Computed values

- BaSr5Ti4O14 (Cmmm): r²SCAN CBM effective mass 0.65 m0